DFT results

crystal, space group, functional, result
LiZnSn, F-43m, r2SCAN meta-GGA, V/N 19.2 Å³ per atom
MgTa2C, R3m, HSEsol, DOS near E_F (about ±0.2 eV) 0.266 states/eV per atom; average electron speed at the Fermi level 3.994 10⁵ m/s
rock-salt InAs, Fm-3m, DFT-LDA, DOS near E_F (about ±0.4 eV) 0.486 states/eV per atom
monoclinic ordered InGaTe₀.₅S₂.₅, "Cm, no. 8", BEEF-vdW, V/N 26.2 Å³ per atom